Computed values

PW91 run on 4H-silicon carbide, B-on-C substitution (site 2 of 2), -1% biaxial strain in the (0001) plane, 1/16 doping (remark: doubtful: it includes the strain energy of another functional's geometry) finished: energy of substitution = 2.11 eV
PET-OMAD-S (machine-learned potential) run on RuSeTe(100) surface (Pmn21), 7.9 Å thick finished: E_surf = 1.16 J/m2
PBE+D3(BJ) run on NbW2MoSe8 (Pmm2), S substituting for Se (next to 2 Mo and 1 W), 1 in 16 finished: energy of substitution = -0.47 eV
PBE run on Ta2Sn2Se7S, 2D form finished: theoretical VBM–CBM gap = 0.00 eV
AM05 run on ordered Na2S0.5Se0.5(101) surface (P4/mmm), 11.5 Å thick finished: ionization potential = 3.73 eV
PBEsol run on In2GaNAs2(100) surface (Imm2), 5.8 Å thick finished: nearest-neighbor distance averaged over all atoms = 2.187 Å, height difference between the highest and lowest nuclei in the film = 4.679 Å, shortest interatomic distance d_min = 1.946 Å
PBEsol run on Ti2Mo3(100) surface (C2/m), 6.3 Å thick finished: electronic density of states near the Fermi level (within about 0.2 eV) = 1.278 states/eV per atom
rVV10 run on AuH4CoO4 (P-1), 2D form, thickness 1 layer finished: E_vac − E_CBM = 3.13 eV
r²SCAN run on α-tungsten(110) surface, 6.7 Å thick finished: electron work function = 4.92 eV; vs experiment: work function 5.15 eV (bcc, single crystal, (110) face, contact potential difference)
PBE+rVV10L run on hafnium oxide(100) surface (P42/nmc), 7.1 Å thick (remark: doubtful: it includes the strain energy of another functional's geometry) finished: E_surf = 1.28 J/m2
PBE run on Cd3SSeTe (P3m1), neutral native Se interstitial, supercell of 24 atoms finished: theoretical maximum gap around the Fermi energy = 0.349 eV, theoretical HOMO-LUMO energy gap ΔE_HL = 0.349 eV
rev-vdW-DF2 run on SiS2-type beryllium bromide, neutral Br vacancy, supercell of 30 atoms finished: net spin magnetization integrated over the cell = 1 μB, maximum site-projected spin moment = 0.167 μB
PBE run on ordered Ge0.5Si0.5O2(100) surface (P-421m), 8.7 Å thick finished: E_surf = 0.85 J/m2
PBEsol run on YSc3AlN5 (R3m), S-on-N substitution (site 1 of 5), sublattice concentration 1/15 finished: theoretical HOMO-LUMO energy gap ΔE_HL = 0.000 eV
LDA (VWN) run on SrCdF4 (P4/mmm) (remark: doubtful) finished: directionally averaged hole effective mass (harmonic mean) = 1.928 m0
PBEsol run on SnPb3S4 (Pm-3m) finished: ρ = 7.130 g/cc, nearest-neighbor distance averaged over all atoms = 2.935 Å, lattice parameter a = 5.870 Å, mean separation ⟨d⟩ between lead and its 6 closest neighbors = 2.935 Å, mean separation ⟨d⟩ between tin and its 6 closest neighbors = 2.935 Å